crystal, system, functional, remark, result
Ce-alloyed polar Pca2₁ Hf0.5Zr0.5O2 with Ce on 6.25% of cation sites, "(111) layer under equibiaxial strain of +1%, one Hf15Zr15Ce2O64 special quasi-random cell, domain-wall-free polarization reversal through the tetragonal phase", HSE06 on r²SCAN+rVV10 geometries, not checked against measurements, switching barrier E_b 45.3 meV per formula unit
polar orthorhombic (Pca21) HfO2 with Sr on 3.12% of the cation sites and compensating vacancies on 1.56% of the O sites, "(111) layer under equibiaxial strain of -1%, one Hf31SrO63 special quasi-random cell, domain-wall-free polarization reversal through the tetragonal phase", LDA, not checked against measurements; the tetragonal structure is distorted, "switching barrier E_b 78.7 meV per formula unit; ΔE(reversed − initial), same dopant site occupancy 33.8 meV per formula unit; switched charge density along c divided by two (P_s) 53.8 μC/cm2"
wurtzite AlN with 33.3% Y on the cation sublattice, "no applied stress, one quasirandom Al32Y16N48 supercell, lowest-energy route found for polarity inversion of 48 f.u., path unconstrained", r²SCAN+rVV10, not checked against measurements, switching barrier E_b 27.7 meV per formula unit
wurtzite Al0.67Sc0.33N with 12.5% La on the cation sublattice, "no applied stress, one quasirandom Al26Sc16La6N48 supercell, lowest-energy route found for polarity inversion of 48 f.u., path unconstrained", HSE06 on r²SCAN+rVV10 geometries, not checked against measurements, switching barrier E_b 33.2 meV per formula unit
polar orthorhombic (Pca21) ZrO2 with Al on 6.25% of the cation sites and compensating vacancies on 1.56% of the O sites, "(001) film, +1% biaxial strain, Zr30Al2O63 SQS cell, homogeneous polarization switching via Pbcm with O crossing the cation planes", PBEsol, not checked against measurements, "switching barrier E_b 140.8 meV per formula unit; ΔE(reversed − initial), same dopant site occupancy 12.9 meV per formula unit; switched charge density along c divided by two (P_s) 73.4 μC/cm2"
polar orthorhombic (Pca21) ZrO2 with Ce on 18.8% of the cation sites, "stress-free, one quasi-random Zr26Ce6O64 cell, uniform polarization reversal with the polar and spacer layers swapping roles", r²SCAN, not checked against measurements, "switching barrier E_b 14.2 meV per formula unit; ΔE(reversed − initial), same dopant site occupancy 2.0 meV per formula unit; switched charge density along c divided by two (P_s) 41.7 μC/cm2"
wurtzite-type AlN with zinc substituted on 4.17% and zirconium on 4.17% of the cation sites, "no applied stress, one quasirandom Al44Zn2Zr2N48 supercell, lowest-energy route found for polarity inversion of 48 f.u., path unconstrained", PBEsol, not checked against measurements, switching barrier E_b 82.5 meV per formula unit
wurtzite Al0.67Sc0.33N with Be on 2.08% of the cation sites and O on 2.08% of the anion sites, "stress-free, one quasi-random Al31Sc16BeN47O cell, uniform polarization reversal through the layered hexagonal structure", r²SCAN, not checked against measurements, "switching barrier E_b 96.4 meV per formula unit; ΔE(reversed − initial), same dopant site occupancy 1.1 meV per formula unit; switched charge density along c divided by two (P_s) 110.7 μC/cm2"
wurtzite-type GaN with strontium substituted on 12.5% and titanium on 12.5% of the cation sites, "σ = 0, Ga36Sr6Ti6N48 SQS (one configuration), homogeneous P reversal, wurtzite → h-BN-like → inverted wurtzite", HSE06 on r²SCAN+rVV10 geometries, not checked against measurements, switching barrier E_b 359.0 meV per formula unit
wurtzite Al0.75Sc0.25N with Ga on 33.3% of the cation sites, "stress-free, one quasi-random Al20Ga16Sc12N48 cell, uniform polarization reversal through the layered hexagonal structure", LDA, not checked against measurements, "switching barrier E_b 169.0 meV per formula unit; ΔE(reversed − initial), same dopant site occupancy 3.2 meV per formula unit"
Si-alloyed polar Pca2₁ Hf0.5Zr0.5O2 with Si on 6.25% of cation sites, "biaxially strained (-2%) (001) film, single Hf15Zr15Si2O64 SQS, coherent polarization reversal by exchange of the polar and nonpolar spacer layers", LDA, not checked against measurements, "switching barrier E_b 31.9 meV per formula unit; ΔE(reversed − initial), same dopant site occupancy -0.6 meV per formula unit; switched charge density along c divided by two (P_s) 52.0 μC/cm2"
Ti-alloyed polar Pca2₁ Hf0.5Zr0.5O2 with Ti on 6.25% of cation sites, "(001) layer under equibiaxial strain of -3%, one Hf15Zr15Ti2O64 special quasi-random cell, domain-wall-free polarization reversal through the tetragonal phase", HSE06 on r²SCAN+rVV10 geometries, not checked against measurements, switching barrier E_b 68.5 meV per formula unit